According to rev-vdW-DF2, HF on Si-terminated tetragonal WSi₂(112) with 16.9 preadsorbed F atoms per nm² (surface cell area 1.24 nm²) (remark: the surface itself rearranges; the layer has a lower arrangement that the search missed; may include a further rebuilding of the surface) has a F-H bond length within the adsorbate of 0.94 Å.